We ran PBEsol on Ni3Pt (P63/mmc) and found that its DOS within ~0.4 eV of E<sub>F</sub> is 1.611 states/eV per atom, its spin polarization near the Fermi level is -57.67 %, its G<sub>H</sub> is 79.26 GPa, its Young's modulus (Voigt–Reuss–Hill average) is 214.3 GPa, its elastic stiffness coefficient c<sub>11</sub> is 376.0 GPa and its elastic stiffness coefficient c<sub>12</sub> is 187.2 GPa.
When NiSeO3 (Pnma) is calculated with r2SCAN (remark: not the ground state), the net magnetic moment μ is 0.40 Bohr magnetons per atom.
We ran PBEsol on a Zn substitutional on Al (next to 6 Al, 4 Co, 3 Ir and 1 Ni) in Al<sub>4</sub>Co<sub>2</sub>IrNi (R-3m) (1 in every 16 substituted) and found that its DOS within ~0.4 eV of E<sub>F</sub> is 0.476 states/eV per atom, its spin polarization near the Fermi level is 7.59 %, its net spin magnetisation per cell is 4.498 μB and its largest local spin magnetic moment μ<sub>spin</sub> is 0.454 μB.
We ran TM on Y substituting for K in K2HfTaO6 (Fm-3m) (1 in 8) (remark: doubtful: it includes the strain energy of another functional's geometry) and found that its substitution energy E<sub>sub</sub> is -7.01 eV.
When the (100) surface of Zr4RhGa (I422) (6.6 Å film) is calculated with HSE06, the computed bandgap is 0.00 eV.
When Mg2Al3GaO8 (Cm) is calculated with PBEsol, the maximum phonon frequency at Γ (simulation cell) is 741.8 1/cm, the E<sub>mix</sub> (ref. MgAl<sub>2</sub>O<sub>4</sub> and MgGa<sub>2</sub>O<sub>4</sub>, both R3m) is 13.81 meV atom⁻¹ and the direction-averaged hole mass m<sub>h</sub> (harmonic mean) is 2.291 m_e.
When Ag<sub>2</sub>I<sub>4</sub>Te (I4/m) is calculated with HSE06, the computed widest gap in the density of states around E<sub>F</sub> is 2.526 eV and the computed energy gap between occupied and unoccupied states is 2.526 eV.
We ran LDA on AsS<sub>2</sub>Sc<sub>3</sub> (C2/m) and found that its DOS within ~0.4 eV of E<sub>F</sub> is 0.467 states/eV per atom.
When the (100) CoSb<sub>2</sub>Sm surface (P4/nmm) (d<sub>slab</sub> = 4.3 Å) is calculated with PET-OMat-S (machine-learned potential), the surface energy γ is 0.70 J m⁻².
We ran r2SCAN on a neutral Hf vacancy (site 2 of 4) in a sheet of Hf4S7Se (36-atom cell, from the pure elements) (remark: doubtful: it includes the strain energy of another functional's geometry) and found that its formation energy E<sub>f</sub> is 8.74 eV.
When Pb substituting for In in Ba2In2O5 (C2/c) (1 in 8) is calculated with PET-OMat-S (machine-learned potential), the substitution energy E<sub>sub</sub> is 1.57 eV.
When BaInPd (C2/m) is calculated with PET-OMat-S (machine-learned potential), the volume per atom is 30.5 A^3/atom.
When FeMg<sub>4</sub>Se<sub>8</sub>Te<sub>8</sub>Zn<sub>11</sub> (P3m1) is calculated with PBEsol+U, the largest local spin magnetic moment μ<sub>spin</sub> is 3.559 μB.
When Bi<sub>3</sub>InPd<sub>4</sub> (Imm2) is calculated with vdW-DF-cx (remark: doubtful: it includes the strain energy of another functional's geometry), the formation enthalpy is -0.27 eV atom⁻¹.
When the (110) InScYZn surface (F-43m) (d<sub>slab</sub> = 5.0 Å) is calculated with PBEsol, the work function is 3.54 eV.
When As substituting for S (next to 1 Mg and 3 Ti) in Mg2ScTi3S8 (R-3m) (1 in 16) is calculated with PBEsol (remark: doubtful: the average over energy may be far from the value at the Fermi level itself, and can even change the other way), the DOS within ~0.4 eV of E<sub>F</sub> is 0.619 states/eV per atom.
When In<sub>5</sub>PdZr (P4/mmm) is calculated with PET-MAD-S 1.6 (machine-learned potential), the formation enthalpy is -0.36 eV atom⁻¹.
We ran r2SCAN+D4 on a (100) slab of lithium oxide (Li<sub>2</sub>O) (P4<sub>2</sub>/mnm) (d<sub>slab</sub> = 10.7 Å) and found that its EA is 0.80 eV.
We ran r2SCAN on Ag4TeSe3S2 (Cm) (remark: doubtful: the cell and its end members may not have kept one structure) and found that its E<sub>mix</sub> (ref. Ag<sub>4</sub>TeSe<sub>5</sub> and Ag<sub>4</sub>TeS<sub>5</sub>, both I4/m) is 2.885 meV atom⁻¹.
When Au<sub>3</sub>Bi<sub>3</sub>In<sub>4</sub> (P3m1) is calculated with PBEsol, the bulk modulus B<sub>0</sub> is 59 GPa.
We ran LAK on a Sc substitutional on Ca in ordered Sr<sub>0.5</sub>Ca<sub>0.5</sub>Si<sub>2</sub> (P-3m1) (1 in every 4 substituted) and found that its DOS within ~0.4 eV of E<sub>F</sub> is 0.199 states/eV per atom.
When the (100) surface of MoGeSi (P4/nmm) (8.5 Å film) is calculated with HISS, the work function is 4.82 eV.
When Co<sub>2</sub>Cu<sub>2</sub>FePt<sub>4</sub> (Cm) is calculated with r2SCAN, the formation enthalpy is -0.16 eV atom⁻¹.
We ran LDA on AgGaP<sub>2</sub>S<sub>2</sub>Se<sub>4</sub> (C2) (remark: doubtful: it includes the strain energy of another functional's geometry) and found that its E<sub>mix</sub> (ref. AgGaP<sub>2</sub>S<sub>6</sub> and AgGaP<sub>2</sub>Se<sub>6</sub>, both C2) is 3.149 meV atom⁻¹.